{"compound": "C₁₈N₂S₂Br₂F₁₀", "space_group": "P2₁/c", "method": "r²SCAN+rVV10", "minimum C–N interatomic distance [angstrom]": 1.31, "minimum C–F interatomic distance [angstrom]": 1.33, "C–C nearest-neighbor distance [angstrom]": 1.38, "minimum C–S interatomic distance [angstrom]": 1.72, "minimum C–Br interatomic distance [angstrom]": 1.86}